Calculated properties

We ran hybrid DFT (HSE06) on TlBF4 (thallium tetrafluoroborate) [#141] and found that its net magnetic moment μ is 0.00 Bohr magnetons per atom.
We ran r²SCAN+rVV10 on SrMgBiSb [#129] and found that its density is 5.97 g cm⁻³, its energy relative to competing phases is 28 meV per atom, its atomization energy per atom is 3.10 eV/atom and its electronic density of states at the Fermi level N(EF) is 0.21 per eV per atom.
When CuZnAl [#164] is calculated with r²SCAN, from the optical spectrum, the plasma frequency ωp of the free electrons is 7.59 eV.
We ran PBEsol with the coupling to phonons on Hf2ZnH2 [#139] and found that its Sommerfeld constant γ is 5.99 mJ/(mol K²).